DFT results

According to r²SCAN with a full core hole, an O atom (neighbours Ga at 1.84 Å (which has 4 O), Ga at 2.17 Å (5 O), In at 2.19 Å (7 O), In at 2.34 Å (5 O)) in amorphous In-Ga oxide (In:Ga = 1:2) (defect-free, quenched sample 4, rearranged to a lower form, 1 eV broadening, energy scale calibrated to ZnO's measured peak) (remark: not checked against measurements; a learned potential made the glass) has an oxygen K-edge photoabsorption cross section at peak 1 of 2 of 1.15 Mb and an O K-edge XANES peak height (absolute cross section, 2nd of 2 peaks) of 0.79 Mb.